Computed values

At the r2SCAN meta-GGA level, an O atom (bonded to 2 In and 1 Ga; 3.25 Å from the defect) at an O vacancy (charge 0; the missing O was bonded to 2 In and 2 Ga; nearest metals Ga at 1.6 Å, In at 2.0 Å, In at 2.2 Å, Ga at 2.2 Å and Zn at 3.5 Å) in amorphous mixed oxide of indium, gallium and zinc in the atomic proportions 2:3:1 (remark: such values missed their lab check; a learned potential made the glass) shows a C_Q(¹⁷O) of 3.52 MHz and an EFG asymmetry parameter η of 0.37.

At the PBEsol ΔSCF on r2SCAN+rVV10 geometries level, a C atom (in C2H5Al; bonded to 3 H and C) of the adsorbed product of the step O-H* + O-AlEt2* → (O)2AlEt* + C2H6 (earlier: AlEt3 monomer binds at O-H and loses Et as C2H6) on amorphous InGaZnO4 with 6.9 OH per nm² (coverage 0.86 per nm²) (remark: not checked against measurements; one small patch, and a learned potential made the glass; the surface is metastable, as it has a lower form; the product may have lower forms) shows a C 1s XPS chemical shift vs. C bonded to 3 H and one C in gaseous triethylaluminium of -1.42 eV.

At the r2SCAN meta-GGA level, sodium in an interstitial position (Na_i) in hexagonal MoP [P-6m2, #187] shows a QTAIM atomic charge q(Na) of 0.68 e, a magnetic moment on the Na atom of 0 Bohr magnetons, a relaxation volume of 16.7 Å3, a minimum Na-P distance of 2.18 angstrom and a minimum Na-Mo distance of 2.54 angstrom.

At the r2SCAN meta-GGA level, interstitial H in amorphous In2O3 (in cells of 150 atoms) (remark: a learned potential made the glass; not checked against measurements; the RPA puts such levels lower in energy; some of its traps are shallow in r2SCAN, and may ionise in a larger cell) shows a standard deviation over samples of the +1/-1 transition level, between each charge's most stable site of 0.26 eV.